Q: What does r2SCAN+rVV10 give for P4/mmm TiAlN2(001) [rock salt (100)] on Ccce AuSn4(010)?
A: The separation work is 1.57 J/m^2, the closest atomic contact across the interface is 2.50 Å and the contact potential across the interface is -2.72 eV.